We ran CCSD(T)//ωB97X-D3(BJ) on the reaction SiCl2Br(g) + e⁻ → SiCl2(g) + Br⁻(g) (remark: not checked against measurements) and found that its thermochemical threshold energy at 0 K is -1.20 eV.
When an In atom (bonded to 5 O at 2.05 to 2.15 Å) in In-Ga-Zn oxide (amorphous, 2:2:1 metal atomic ratio) (pristine structure from quench run 8) is calculated with r2SCAN with semicore states (remark: such values missed their lab check, which had only other elements; a learned potential made the glass; the sign means little, as η is near 1), the quadrupole coupling C_Q of ¹¹⁵In is 243 MHz.
When the N-vacancy pair (N(O)–v(O)) in sinoite (disilicon dinitride oxide) (charge 0, spin 1/2, about Cs symmetry, nucleus: Si with 4 N at 1.69 to 1.73 Å, 1.69 Å from the atom with the most spin, mean of 2 alike) is calculated with HSE06, the net spin on the atom (in its Voronoi cell) is 0.001 electrons, the net s spin on the atom (in its PAW sphere) is -0.004 electrons, the net p spin on the atom (in its PAW sphere) is -0.009 electrons and the net d spin on the atom (in its PAW sphere) is 0.007 electrons.
We ran r2SCAN+rVV10 on NH3 adsorbed on a free monolayer of MoS2 (coverage 0.72 per nm², intact) and found that its deformation energy of the surface is 0.00 eV, its deformation energy of the adsorbate is 0.00 eV, its interaction energy of the deformed adsorbate and surface is -0.17 eV, its nonlocal dispersion term of the adsorption energy is -0.10 eV, its zero-point energy change on adsorption is 0.02 eV and its highest harmonic wavenumber of the adsorbate is 3590 cm-1.
When gaseous Hf(MeCp)Me3 is calculated with PBE0-D3(BJ), the shortest Hf-C distance (centre to ligand) is 2.216 Å, the longest Hf-C distance (centre to ligand) is 2.519 Å, the intrinsic atomic orbital charge on the central Hf is 1.47 e and the Bader charge on the central Hf is 2.27 e.
When an O atom (bonded to 1 Ga and 3 Zn at 1.87 to 2.19 Å) in amorphous InGaZnO4 (pristine structure from quench run 8) is calculated with r2SCAN (remark: such values missed their lab check; a learned potential made the glass), the quadrupole coupling C_Q of ¹⁷O is 3.43 MHz and the field-gradient asymmetry η is 0.34.
We ran scalar-relativistic r2SCAN on an isolated pair of neutral Te and Lu atoms (lowest electronic state found, the interaction energy over the bare nuclei's repulsion) (remark: not checked against measurements) and found that its screening function (0.9 Å apart) is 0.00747, its screening function (1 Å apart) is 0.00531, its screening function (1.1 Å apart) is 0.00382, its screening function (1.2 Å apart) is 0.00276, its screening function (1.3 Å apart) is 0.00200 and its screening function (1.4 Å apart) is 0.00143.
When Y on Hf's site in a stack of monoclinic HfO2(010) between Mo(110) electrodes with 5.6 more O per nm² (3.0 Å from the electrode's outer plane at interface 1, in the monoclinic HfO2, at a site bonded to 7 O, 9.4×10¹³ per cm²) is calculated with LAK (remark: one site in one model; includes another atom's leaving its site; not checked against measurements), the formation energy at the electrode's Fermi level (against hcp Y and hcp Hf) is 0.03 eV.
We ran transition-state theory with Eckart tunneling on PBE0-D3(BJ)//ωB97X-D3(BJ) on the gas-phase silylation reaction Rh(CH2CHCH2)3 + SiH4 → Rh(CH2CHCH2)2(SiH3) + CH3CHCH2 (remark: not checked against measurements; part of the path wasn't followed, so the barrier may be higher) and found that its log10 of the rate constant in cm³ molecule⁻¹ s⁻¹ (100 °C, high-pressure limit) is -20.4, its log10 of the rate constant in cm³ molecule⁻¹ s⁻¹ (200 °C, high-pressure limit) is -19.0, its log10 of the rate constant in cm³ molecule⁻¹ s⁻¹ (300 °C, high-pressure limit) is -18.0 and its log10 of the rate constant in cm³ molecule⁻¹ s⁻¹ (400 °C, high-pressure limit) is -17.2.
When a substitutional Mo atom in diamond-cubic germanium (Fd-3m) is calculated with r2SCAN with HSE06 band edges (remark: an unsure finite-size correction; spin-orbit coupling matters here, and is left out; less sure for a partly filled d or f shell; a charge may not be stable; this method missed its lab check), the transition level above valence band (0/-1) is 0.68 eV and the transition level below conduction band (0/-1) is 0.08 eV.
When an O vacancy with added N near the interface of orthorhombic Hf0.5Zr0.5O2(100) on amorphous SiO2 (0.3 Å into the orthorhombic Hf0.5Zr0.5O2 from interface 1) is calculated with TASK (remark: one site in one model; the passivant doesn't stay bonded at the defect; includes a wider rearrangement of the stack; the same calculation in HSE06 missed its lab check), the transition level above valence band of orthorhombic Hf0.5Zr0.5O2 (+4/+3) is 1.07 eV.
When the reaction O-H* + HfCl4 → O-HfCl3* + HCl at a full inhibitor layer of trimethoxy(phenyl)silane (bound by SiPh(OMe)3 + H* → SiC8H11O2* + CH4O; 2.5 per nm²), less one molecule per cell, on OH-terminated amorphous HfO2 (6.7 OH nm⁻²) (1.19 nm² periodic slab model) is calculated with r2SCAN+rVV10 (remark: one patch of a glass that a learned potential made; the reference layer relaxed to a lower form), the reacting H-Cl distance at the transition state is 1.42 Å, the reacting Hf-O distance at the transition state is 2.18 Å, the reacting O-H distance at the transition state is 1.45 Å and the reacting Hf-Cl distance at the transition state is 3.58 Å.
When gaseous MeCHO (name: acetaldehyde) is calculated with ωB97X-D3(BJ), the zero-point energy is 1.522 eV, the lowest harmonic wavenumber is 162 cm-1 and the highest harmonic wavenumber is 3178 cm-1.
We ran DD-r2SCAN on a B interstitial defect in 4H-silicon carbide (net spin moment: 1 μB for charge 0, 0 μB for charge -1) (remark: one charge is never the lowest (negative U); such values missed their lab check) and found that its relaxation energy (charge 0, from the geometry of charge -1) is 0.75 eV, its Huang Rhys factor (charge 0, from the geometry of charge -1) is 20, its effective phonon energy (charge 0, along the 0/-1 configuration coordinate) is 35 meV, its relaxation energy (charge -1, from the geometry of charge 0) is 1.00 eV, its Huang Rhys factor (charge -1, from the geometry of charge 0) is 14 and its effective phonon energy (charge -1, along the 0/-1 configuration coordinate) is 66 meV.
When the Rh(CH2CHCH2)(CH2CHCH)* fragmentation step giving Rh(CH2CHCH2)* + CH2CHCH* on an Rh(111) slab is calculated with RPBE//rev-vdW-DF2 (remark: this method puts whole depositions too far uphill), the reaction energy (each species adsorbed separately) is 0.10 eV.
We ran r2SCAN+rVV10 on the short-circuited Cr/PbTiO3/Cr heterostructure (tetragonal P4mm film, all layers (001)-oriented) (17 cation planes thick, ending in PbO, bcc Cr strained to fit the film, abrupt single-domain model, planes counted from the interface that the polarization points away from) (remark: not checked against measurements) and found that its density of states at the Fermi level in cation plane 1 is 0.10 per eV per cation, its density of states at the Fermi level in cation plane 2 is 0.43 per eV per cation, its density of states at the Fermi level in cation plane 3 is 0.012 per eV per cation, its density of states at the Fermi level in cation plane 4 is 0.32 per eV per cation, its density of states at the Fermi level in cation plane 5 is 0.0031 per eV per cation and its density of states at the Fermi level in cation plane 6 is 0.19 per eV per cation.